Compound, Symmetry, System, Theory, Theoretical band gap E_g [eV]
AlBi₂O₆Ru, "Fm3̄m, cubic", at 8 GPa, GGA-PBE, 0.0